First-principles data

NdPt5 [P6/mmm], (0001) surface, slab: large by BEEF-vdW, on RPBE's structures → energy of adsorption Ead of oxygen at the BEEF-vdW level 0.26 eV
CrB-type LaGa(010) surface by BEEF-vdW, on RPBE's structures → energy of adsorption Ead of oxygen at the BEEF-vdW level -1.92 eV
Hf5Pt(103) surface [P4/mmm, tetragonal], slab: large by BEEF-vdW, on RPBE's structures → energy of adsorption Ead of oxygen at the BEEF-vdW level -3.78 eV
Nb2C(0001) surface [P-3m1, trigonal] by BEEF-vdW, on RPBE's structures → energy of adsorption Ead of oxygen at the BEEF-vdW level -2.70 eV
MnGa2(001) surface [P4/mmm, tetragonal] by BEEF-vdW, on RPBE's structures → energy of adsorption Ead of oxygen at the BEEF-vdW level 0.21 eV, energy of adsorption Ead of nitrogen at the BEEF-vdW level 1.14 eV, E_ads(N) − E_ads(O) (BEEF-vdW) 0.93 eV
Rh2Ge(210) surface [Pnma, orthorhombic], slab: large by BEEF-vdW, on RPBE's structures → energy of adsorption Ead of oxygen at the BEEF-vdW level 0.82 eV, BEEF-vdW-computed energy of adsorption for OH 0.24 eV, BEEF-vdW adsorption energy difference E_ads(O) − E_ads(OH) 0.58 eV
Fe2Al3(001) surface [I4/mmm, tetragonal] by BEEF-vdW, on RPBE's structures → energy of adsorption Ead of oxygen at the BEEF-vdW level -1.02 eV, energy of adsorption Ead of nitrogen at the BEEF-vdW level -0.44 eV, E_ads(N) − E_ads(O) (BEEF-vdW) 0.58 eV
ZrS(001) surface [P4/nmm, tetragonal] by BEEF-vdW, on RPBE's structures → energy of adsorption Ead of oxygen at the BEEF-vdW level -0.61 eV
FeCoP [Pnma], (210) surface by BEEF-vdW, on RPBE's structures → energy of adsorption Ead of oxygen at the BEEF-vdW level 0.03 eV
Zr2AlN MAX phase(10-10) surface by BEEF-vdW, on RPBE's structures → energy of adsorption Ead of oxygen at the BEEF-vdW level -2.94 eV
Co10GaB3 [Fm-3m], (111) surface by BEEF-vdW, on RPBE's structures → energy of adsorption Ead of oxygen at the BEEF-vdW level -0.52 eV
Sc5Sb4S(001) surface [I4/mmm, tetragonal] by BEEF-vdW, on RPBE's structures → energy of adsorption Ead of oxygen at the BEEF-vdW level -0.34 eV
β-MgPd3 [Pm-3m], (111) surface by BEEF-vdW, on RPBE's structures → energy of adsorption Ead of oxygen at the BEEF-vdW level 0.82 eV, BEEF-vdW-computed energy of adsorption for OOH 3.12 eV, BEEF-vdW adsorption energy difference E_ads(O) − E_ads(OOH) -2.30 eV
TaBeB(10-11) surface [P-6m2, hexagonal] by BEEF-vdW, on RPBE's structures → energy of adsorption Ead of oxygen at the BEEF-vdW level -2.53 eV
Fe4RhGa2(0001) surface [R-3m, rhombohedral], slab: large by BEEF-vdW, on RPBE's structures → energy of adsorption Ead of oxygen at the BEEF-vdW level 0.53 eV
C14 ScOs2(10-12) surface by BEEF-vdW, on RPBE's structures → energy of adsorption Ead of oxygen at the BEEF-vdW level -1.74 eV, energy of adsorption Ead of nitrogen at the BEEF-vdW level -1.38 eV, E_ads(N) − E_ads(O) (BEEF-vdW) 0.36 eV